Relaxed structures from a DFT study of O on S's site next to Ti on Mo's site in MoS2 (P63/mmc); 2H polytype, at the measured lattice

They can include metastable forms, forms that only their symmetry keeps from distorting, and reference structures, such as a clean host or a free molecule. Many lattices were held, and may come from another functional. Learned potentials proposed many of the starting structures, and made any amorphous part.

A supercell with the defect (23 Mo, 1 O, 47 S and 1 Ti atoms, charge -2), relaxed in r2SCAN:
72
Lattice="0 10.9777 0 9.507 -5.4889 0 -3.169 0 -12.324" pbc="T T T"
S 3.139 -1.798 -10.796
S 6.333 -1.838 -10.813
S -1.518 0.91 -10.791
S 4.68 0.91 -10.79
S 0.023 3.608 -10.794
S 3.14 3.608 -10.794
S 6.336 3.65 -10.813
S -1.597 6.393 -10.815
S 1.582 6.392 -10.805
S 4.76 6.393 -10.815
S 0.023 9.179 -10.797
O 1.581 0.912 -10.264
Mo 6.35 -3.667 -9.263
Mo 4.755 -0.918 -9.251
Mo 6.319 1.822 -9.263
Mo -1.589 4.557 -9.262
Mo 4.75 4.556 -9.262
Mo -0.008 7.303 -9.262
Mo 3.169 7.303 -9.262
Mo -1.594 10.059 -9.252
Ti 1.58 -0.821 -9.23
Mo 0.061 1.799 -9.204
Mo 3.1 1.8 -9.203
Mo 1.581 4.564 -9.246
S 3.155 -1.834 -7.71
S 6.337 -1.842 -7.705
S -1.574 0.915 -7.702
S 4.736 0.915 -7.702
S -0.01 3.65 -7.696
S 6.333 3.647 -7.705
S 3.173 3.65 -7.695
S -1.597 6.394 -7.715
S 1.581 6.407 -7.712
S 4.76 6.394 -7.715
S 0.007 9.144 -7.709
S 1.581 0.917 -7.553
S 6.34 -3.651 -4.627
S 1.587 -0.908 -4.627
S 4.755 -0.908 -4.631
S 7.924 -0.907 -4.627
S 0 1.838 -4.625
S 3.171 1.838 -4.629
S 6.342 1.838 -4.631
S 1.586 4.582 -4.628
S 4.756 4.582 -4.628
S 7.926 4.583 -4.628
S 0.003 7.328 -4.628
S 3.171 7.327 -4.629
Mo 7.924 -4.565 -3.07
Mo 3.172 -1.821 -3.072
Mo 6.339 -1.82 -3.072
Mo 1.588 0.923 -3.073
Mo 4.757 0.921 -3.077
Mo 7.925 0.923 -3.073
Mo 0.002 3.668 -3.071
Mo 3.173 3.666 -3.072
Mo 6.341 3.666 -3.073
Mo 1.588 6.412 -3.072
Mo 4.756 6.411 -3.073
Mo 0.004 9.156 -3.071
S 6.338 -3.65 -1.516
S 1.589 -0.906 -1.515
S 4.755 -0.903 -1.516
S 7.922 -0.906 -1.516
S 0.003 1.837 -1.516
S 3.176 1.834 -1.517
S 6.336 1.835 -1.518
S 1.588 4.581 -1.518
S 4.756 4.58 -1.517
S 7.923 4.581 -1.517
S 0.001 7.325 -1.517
S 3.172 7.327 -1.517

A supercell with the defect (23 Mo, 1 O, 47 S and 1 Ti atoms, charge -2), relaxed in HSE06:
72
Lattice="0 10.9777 0 9.507 -5.4889 0 -3.169 0 -12.324" pbc="T T T"
S 3.143 -1.801 -10.782
S 6.333 -1.837 -10.797
S -1.523 0.911 -10.775
S 4.685 0.911 -10.775
S 0.021 3.611 -10.778
S 3.141 3.611 -10.778
S 6.336 3.651 -10.797
S -1.596 6.393 -10.797
S 1.581 6.391 -10.789
S 4.759 6.392 -10.797
S 0.02 9.176 -10.782
O 1.582 0.913 -10.256
Mo 6.349 -3.664 -9.262
Mo 4.758 -0.915 -9.252
Mo 6.32 1.825 -9.262
Mo -1.59 4.556 -9.261
Mo 4.751 4.556 -9.261
Mo -0.006 7.299 -9.262
Mo 3.168 7.3 -9.262
Mo -1.597 10.063 -9.252
Ti 1.58 -0.816 -9.235
Mo 0.06 1.8 -9.207
Mo 3.101 1.801 -9.207
Mo 1.581 4.563 -9.247
S 3.154 -1.832 -7.727
S 6.337 -1.841 -7.721
S -1.573 0.917 -7.72
S 4.735 0.917 -7.72
S -0.01 3.647 -7.713
S 3.173 3.648 -7.712
S 6.333 3.648 -7.721
S -1.596 6.394 -7.731
S 1.581 6.405 -7.727
S 4.759 6.394 -7.731
S 0.008 9.146 -7.727
S 1.581 0.919 -7.57
S 6.339 -3.651 -4.61
S 1.587 -0.909 -4.61
S 4.755 -0.909 -4.614
S 7.924 -0.907 -4.61
S 0 1.838 -4.608
S 3.171 1.838 -4.612
S 6.341 1.837 -4.613
S 1.586 4.582 -4.61
S 4.756 4.582 -4.611
S 7.926 4.583 -4.611
S 0.003 7.327 -4.611
S 3.171 7.327 -4.611
Mo 7.924 -4.566 -3.07
Mo 3.172 -1.821 -3.071
Mo 6.339 -1.821 -3.071
Mo 1.588 0.922 -3.072
Mo 4.756 0.921 -3.076
Mo 7.925 0.923 -3.072
Mo 0.002 3.667 -3.07
Mo 3.172 3.665 -3.071
Mo 6.341 3.665 -3.072
Mo 1.587 6.412 -3.071
Mo 4.756 6.411 -3.072
Mo 0.004 9.156 -3.071
S 6.339 -3.65 -1.532
S 1.589 -0.906 -1.531
S 4.755 -0.904 -1.532
S 7.922 -0.906 -1.532
S 0.003 1.836 -1.532
S 3.175 1.834 -1.533
S 6.337 1.835 -1.533
S 1.588 4.581 -1.533
S 4.756 4.58 -1.533
S 7.924 4.58 -1.533
S 0.001 7.325 -1.533
S 3.171 7.327 -1.532

A supercell with the defect (23 Mo, 1 O, 47 S and 1 Ti atoms, charge -2), relaxed in PBEsol:
72
Lattice="0 10.9777 0 9.507 -5.4889 0 -3.169 0 -12.324" pbc="T T T"
S 3.141 -1.808 -10.791
S 6.332 -1.843 -10.807
S -1.522 0.906 -10.785
S 4.681 0.906 -10.784
S 0.019 3.61 -10.787
S 3.141 3.61 -10.787
S 6.335 3.645 -10.808
S -1.599 6.389 -10.809
S 1.58 6.391 -10.798
S 4.76 6.388 -10.809
S 0.019 9.169 -10.791
O 1.58 0.913 -10.259
Mo 6.35 -3.672 -9.261
Mo 6.316 1.817 -9.261
Mo -1.592 4.553 -9.259
Mo 4.75 4.553 -9.259
Mo -0.013 7.299 -9.26
Mo 3.172 7.3 -9.26
Mo 4.755 -0.925 -9.249
Ti 1.578 -0.826 -9.228
Mo 0.062 1.797 -9.204
Mo 3.096 1.798 -9.203
Mo 1.579 4.563 -9.243
Mo -1.596 10.052 -9.25
S 3.154 -1.838 -7.712
S 6.336 -1.847 -7.707
S -1.572 0.91 -7.705
S 4.732 0.91 -7.705
S -0.011 3.646 -7.698
S 3.172 3.647 -7.697
S 6.331 3.642 -7.707
S -1.6 6.39 -7.716
S 1.58 6.406 -7.714
S 4.761 6.39 -7.716
S 0.006 9.14 -7.711
S 1.58 0.914 -7.553
S 6.341 -3.648 -4.625
S 1.587 -0.904 -4.627
S 4.756 -0.905 -4.631
S 7.926 -0.903 -4.626
S 0.001 1.843 -4.625
S 3.171 1.842 -4.63
S 6.343 1.842 -4.63
S 1.587 4.586 -4.626
S 4.757 4.587 -4.627
S 7.928 4.588 -4.626
S 0.005 7.332 -4.626
S 3.172 7.331 -4.627
Mo 7.926 -4.561 -3.071
Mo 3.173 -1.817 -3.074
Mo 6.341 -1.817 -3.074
Mo 1.589 0.927 -3.076
Mo 4.758 0.925 -3.081
Mo 7.927 0.927 -3.075
Mo 0.003 3.672 -3.072
Mo 3.174 3.67 -3.075
Mo 6.342 3.67 -3.076
Mo 1.589 6.416 -3.073
Mo 4.757 6.415 -3.074
Mo 0.006 9.161 -3.072
S 6.34 -3.646 -1.52
S 1.591 -0.902 -1.52
S 4.756 -0.901 -1.524
S 7.922 -0.902 -1.521
S 0.005 1.84 -1.521
S 3.176 1.838 -1.525
S 6.338 1.839 -1.525
S 1.589 4.585 -1.522
S 4.757 4.583 -1.521
S 7.925 4.585 -1.521
S 0.002 7.329 -1.521
S 3.173 7.331 -1.52

A supercell with the defect (23 Mo, 1 O, 47 S and 1 Ti atoms, charge -2), relaxed in RPBE:
72
Lattice="0 10.9777 0 9.507 -5.4889 0 -3.169 0 -12.324" pbc="T T T"
S 3.142 -1.805 -10.812
S 6.334 -1.842 -10.826
S -1.522 0.907 -10.805
S 4.683 0.907 -10.805
S 0.02 3.611 -10.808
S 3.142 3.611 -10.809
S 6.335 3.647 -10.826
S -1.598 6.391 -10.828
S 1.581 6.393 -10.817
S 4.76 6.39 -10.828
S 0.02 9.172 -10.812
O 1.581 0.913 -10.294
Mo 6.35 -3.671 -9.263
Mo 4.755 -0.923 -9.253
Mo 6.318 1.819 -9.263
Mo -1.59 4.555 -9.262
Mo 4.75 4.555 -9.262
Mo -0.011 7.302 -9.262
Mo 3.172 7.302 -9.262
Mo -1.595 10.054 -9.253
Ti 1.58 -0.83 -9.233
Mo 0.059 1.799 -9.21
Mo 3.101 1.8 -9.209
Mo 1.58 4.564 -9.247
S 3.156 -1.837 -7.697
S 6.337 -1.845 -7.693
S -1.572 0.911 -7.692
S 4.734 0.912 -7.692
S -0.01 3.648 -7.685
S 3.172 3.648 -7.684
S 6.332 3.644 -7.692
S -1.598 6.392 -7.701
S 1.581 6.406 -7.699
S 4.761 6.392 -7.702
S 0.006 9.141 -7.696
S 1.581 0.915 -7.55
S 6.34 -3.648 -4.639
S 1.587 -0.906 -4.638
S 4.755 -0.905 -4.642
S 7.924 -0.904 -4.639
S 0 1.841 -4.636
S 3.172 1.84 -4.639
S 6.341 1.84 -4.642
S 1.587 4.584 -4.639
S 4.756 4.584 -4.639
S 7.926 4.585 -4.639
S 0.003 7.33 -4.64
S 3.171 7.331 -4.64
Mo 7.925 -4.563 -3.069
Mo 3.173 -1.818 -3.07
Mo 6.339 -1.817 -3.07
Mo 1.589 0.926 -3.071
Mo 4.757 0.924 -3.074
Mo 7.925 0.926 -3.071
Mo 0.002 3.671 -3.069
Mo 3.173 3.668 -3.07
Mo 6.341 3.668 -3.071
Mo 1.588 6.415 -3.071
Mo 4.756 6.414 -3.071
Mo 0.004 9.159 -3.07
S 6.339 -3.647 -1.502
S 1.589 -0.904 -1.5
S 4.756 -0.9 -1.5
S 7.922 -0.903 -1.501
S 0.003 1.839 -1.502
S 3.176 1.836 -1.501
S 6.336 1.837 -1.502
S 1.588 4.584 -1.503
S 4.756 4.582 -1.502
S 7.924 4.583 -1.503
S 0.002 7.328 -1.503
S 3.172 7.33 -1.502
